Simulation summary

With DFT (r2SCAN), we obtain for (111) cleavage with Zr replacing Rh atoms at the fracture plane in cubic Rh [No. 225] (zirconium sheet concentration 4.0/nm², equivalent to 1 in every 4 primitive planar cells, neutral supercell, split at an interlayer distance of 2.19 Å and then relaxed, Zr on the exposed face) (remark: r2SCAN probably overstates the clean faces' magnetism) a vacuum work function (of the face with Zr) of 4.62 eV.
Calculations on HBr adsorbed on fluorinated hexagonal La2O3(0001), with 15.0 F per nm² (coverage 0.83 per nm², intact) with RPBE-D3//r2SCAN+rVV10 (remark: not checked against measurements; one of several forms of this termination; the surface is metastable, as it has a lower form; at best metastable, as a reacted form is lower in r2SCAN+rVV10) yield an adsorption energy, defined as E(adsorbate/surface) − E(surface) − E(free adsorbate) of -0.27 eV.
Calculations on a C atom (bonded to H, 2 C and Mg; one of 2 alike) of intact adsorbed MgCp2 on clean RuAl(110) (surface coverage 1.00 nm⁻²) with PBEsol ΔSCF on r2SCAN+rVV10 geometries (remark: its lab check passed, but had no case like this; partly dissociated, with a bond stretched by over 18%; at best metastable, as a reacted form is lower) yield a C 1s binding energy (referenced to the Fermi level, calibrated to one measured line) of 284.25 eV.
Calculations on an O atom (bonded to 2 In and 1 Ga at 1.80 to 2.14 Å) in a-In-Ga-O (cation ratio In:Ga = 1:5) (quenched sample no. 5, free of defects) with r2SCAN with semicore states (remark: such values missed their lab check; a learned potential made the glass) yield a ¹⁷O QCC (C_Q) of 5.22 MHz.
Calculations on an O atom (bonded to 1 Ga and 3 Zn; 2.88 Å from the defect) at an O vacancy holding one H (charge +1; as H on metal; the missing O was bonded to 2 Ga and 1 Zn; nearest metals Zn at 1.9 Å, Ga at 2.0 Å, Ga at 2.4 Å, Zn at 3.2 Å and Ga at 3.3 Å) in a-Ga-Zn-O (cation ratio Ga:Zn = 1:2) with DFT (r2SCAN) (remark: such values missed their lab check; a learned potential made the glass) yield a ¹⁷O QCC (C_Q) of -2.67 MHz and a quadrupolar asymmetry of 0.26.
Calculations on thermal ALD of NiAl on Al/Ni-terminated NiAl(110) from Ni(iPr-amd)2, then Al(C2H5)3 (doses: 10 Pa for 2 s then 100 Pa for 10 s, with 5 s purges, iPr-amd: N,N'-diisopropylacetamidinate) with a mean-field microkinetic model on rev-vdW-DF2 (worse than guessing on published processes) (remark: this model missed its lab check; the precursor already loosens a ligand as it lands; the model has no sink for the precursor's carbon, so any that stays limits growth; the cycles deposit an excess of the co-reactant's metal, with solid C favoured; the co-reactant alone keeps depositing its own metal) yield a net Al atom uptake per ALD cycle at 400 °C of 2.3 atoms/nm² and a net Ni atom uptake per ALD cycle at 400 °C of 0.00 atoms/nm².
With one-shot HSE06 on r2SCAN+rVV10 orbitals and geometries, we obtain for a free-standing (101) film of 10 cation layers cut from rutile (P42/mnm) GeO2 (bare) (remark: not checked against measurements; the k-mesh can miss a band edge) a χ (bulk CBM, two-surface average) of 4.97 eV.
With DFT (r2SCAN), we obtain for a free-standing 0.64 nm thick (111) film of TaN [Fm-3m] (5 atomic layers, both faces Ta-terminated, 300 K, current along [10-1]) (remark: not checked against measurements) a Sharvin conductance per unit width of 5.92 G₀/nm, a ballistic Landauer conductance per cross-sectional area G/A of 0.722 ×10¹⁵ S/m², a ballistic G/A as a fraction of the bulk value of 0.438 and a conductivity normalised by its bulk value at the same constant τ of 0.198.
Calculations on Re on Ni's site in NiSi2 [Fm-3m] (rich limits set by the pure elements or spontaneous vacancies, ignoring other compounds) with DFT (r2SCAN) (remark: not checked against measurements) yield a solution energy of Re under Ni-rich conditions, relative to bulk Re of -0.26 eV and a solution energy of Re under Si-rich conditions, relative to bulk Re of -0.59 eV.
Calculations on the first transition state encountered when HF and H3O⁺ jointly cleave the Sc-O bond of ScCl2(H2O)-OSc(OH)2(H2O) (a cluster representing Sc2O3) in aqueous solution (3 further explicit waters, etchant at 1 mol/L, its parts already together, a path on which the metal first binds the new group; at this point: Sc-F forms) with B3LYP-D4/C-PCM yield a Sc-O bond distance (bond to the leaving group) of 2.086 Å, an abs(ν_imag) of 125 cm^-1, a length of the forming Sc–F bond of 2.687 Å and a ∠(incoming group···central atom–leaving group) of 80 °.
Calculations on an Ag substitutional on Ti in antiferrodistortive SrTiO3 (charge 0, spin 1/2, about C1 symmetry, nucleus: Sr with 12 O at 2.57 to 2.95 Å, 3.39 Å from the atom with the most spin, mean of 2 alike) with PBEsol on HSE06 geometries (remark: this charge is never the stable one; some of the distortion may be the host's own) yield a C_Q(⁸⁷Sr) of 10.3 MHz and a spin density integrated over the atom's Voronoi cell of -0.001 electrons.
With r2SCAN-D4//ωB97X-D3(BJ), we obtain for gaseous GaCl(NMe2) (name: chloro(dimethylamido)gallium) (remark: not checked against measurements; the ion is at best metastable) an adiabatic ionization energy of 7.33 eV.
With hybrid DFT (HSE06), we obtain for an Se-substituted two-Si-backed N dangling bond in the interface region of Si3N4 on polar GaN surfaces (2.5 Å into amorphous Si3N4 from interface 2 (N face, (000-1), of GaN)) (remark: one site in one model; this method missed its lab check) a (+2/+1) charge transition level above the VBM of GaN of 1.44 eV and a (+1/0) charge transition level above the VBM of GaN of 1.64 eV.
With hybrid DFT (HSE06), we obtain for Si on N's site next to Si on N's site in beta-Si3N4 [P63/m] (charge +1, spin 1/2, on the N site with 3 Si at a mean 1.73 Å and the N site with 3 Si at a mean 1.73 Å, about C3 symmetry, nucleus: Si with 4 Si at 2.20 to 2.43 Å, part of the defect and with the most spin) (remark: this charge is never the stable one; the isotropic part lacks core polarization) a smallest-magnitude principal value of the ²⁹Si hyperfine tensor of 8.13 MHz, an intermediate-magnitude principal value of the ²⁹Si hyperfine tensor of 8.13 MHz and a ²⁹Si HF tensor principal value A_ii (largest in magnitude) of -126 MHz.
With LAK on r2SCAN geometries, we obtain for a Zn atom (bonded to 4 O; 3.66 Å from the defect) (the lower in coupling of 2 such) at interstitial H (charge +1; as a hydroxyl; nearest metals Zn at 2.3 Å, Zn at 2.4 Å, Zn at 2.5 Å, Zn at 2.8 Å and In at 3.3 Å) in a-In-Zn-O (cation ratio In:Zn = 1:3) (remark: such values missed their lab check; a learned potential made the glass; includes a lasting rearrangement of the glass) a C_Q(⁶⁷Zn) of -26.8 MHz.
With TASK on r2SCAN geometries, we obtain for the F-43m GaP host with cadmium incorporated at 1.56% of the gallium lattice positions (3.9×10²⁰ cm⁻³) (neutral dopants on a regular lattice, r2SCAN cell of the dopant-free crystal, SOC off) (remark: the same calculation in HSE06 missed its lab check) a theoretical change in E_g on adding as many holes to the undoped host in jellium of 0.012 eV, an optical mass of the pristine host at the same hole density with compensating jellium of 0.424 m0 and an unscreened ħω_p (undoped host, same hole concentration in jellium) of 1.12 eV.